compound, system, functional, shortest nonbonded distance from adsorbate Cl to surface Ti [Å], largest change in Si-Cl bond length on adsorption [Å], largest change in Si-H bond length on adsorption [Å]
"SiH2Cl2 adsorbed on fluorinated anatase TiO2(101), with 5.2 terminal F and 5.2 bridging F per nm²", "not dissociated, surface concentration 0.86E14 cm-2", r2SCAN+rVV10, 4.13, 0.006, -0.003